Simulation summary

Formula, Symmetry, Method, Formation energy from the elements [eV per atom]
RhCoZnSn, "F-43m, no. 216", MACE-MPA-0 (machine-learned potential), -0.24